Computed values

revTPSS gives the (010) surface of Rb2Se5 (C2/m) (21.2 Å film) an ionisation energy of 4.29 eV.
r2SCAN predicts that the TiNbC(11-20) surface (R3m, no. 160) (4.6 Å film) (remark: doubtful: the k-mesh, or the interpolation on it, may be too coarse) has an electronic DOS in a window of about ±0.2 eV centered on the Fermi energy of 1.031 states/eV per atom.
HSE06 gives Fe substituting for In (site 5 of 6) in In8P5As3 (Cm) (1 in 16) a calculated E<sub>gap</sub> (HOMO-LUMO) of 0.000 eV, a total spin moment m<sub>s</sub> of the cell of 3 μ_B and a largest atomic spin magnetic moment of 3.345 μ_B.
LDA predicts that a thin (101)-oriented layer of VCu<sub>2</sub> (about 10 Å thick ({331} on the underlying cubic axes), with Au for the outermost Cu) (remark: doubtful) has a work function Φ of 5.16 eV.
PBEsol predicts that cobalt at the palladium position (site 4 of 5) in Mg<sub>3</sub>Pd<sub>12</sub>Ga (P4/mmm, no. 123) (1 in 24) has a lattice parameter along the a axis of 3.890 Å, a c lattice constant of 15.51 Å, an average distance from the impurity site to the 12 nearest atoms of 2.733 Å and a per-atom volume change ΔV/V<sub>0</sub> of -0.689 %.
PBEsol+DMFT predicts that NbGa<sub>5</sub>Se<sub>9</sub> (P1, no. 1) (close pair) has a largest long-lived d-shell local moment in the paramagnetic state of 0.070 μ_B and a largest unscreened (instantaneous) d-shell local moment of 1.632 μ_B.
EAM (force field) predicts that TaW4Mo (P-3m1) has an elastic constant C<sub>44</sub> of 129.5 GPa, a Poisson's ratio (Voigt–Reuss–Hill average) of 0.294, a longitudinal wave speed c<sub>L</sub> in a polycrystal of 5.118 km/s, a speed of sound (shear waves, polycrystal) of 2.767 km/s and a Debye characteristic temperature from elastic data of 363.6 K.
r2SCAN gives the anatase-type zirconia(110) surface (I4<sub>1</sub>/amd, no. 141) (4.2 Å film) an EA of 2.27 eV. As measured, ZrO2 (phase not stated) has an electron affinity of 2.4 eV.
r2SCAN predicts that a neutral Ga vacancy in CrGa4 (Im-3m) (25-atom cell) has an electronic DOS in a window of about ±0.4 eV centered on the Fermi energy of 0.393 states/eV per atom.
LDA gives a two-dimensional (2D) nanosheet of NiTa<sub>2</sub>S<sub>6</sub> a work function Φ of 5.82 eV.
r²SCAN+rVV10 predicts that a neutral tantalum monovacancy in PdTa<sub>2</sub>Te<sub>6</sub> (C2/m, no. 12) (27-atom cell, from the pure elements) has an E<sub>form</sub> of 3.22 eV.
r2SCAN predicts that Pb<sub>3</sub>ZnSTe<sub>3</sub> (Amm2, no. 38) has an arithmetic mean of the Voigt and Reuss shear moduli of 14.68 GPa, a Hill-averaged Young's modulus of 38.22 GPa, a Poisson's ratio (Voigt–Reuss–Hill average) of 0.301, a longitudinal wave speed c<sub>L</sub> in a polycrystal of 2.702 km/s, a speed of sound (shear waves, polycrystal) of 1.441 km/s and a Debye characteristic temperature from elastic data of 150.4 K.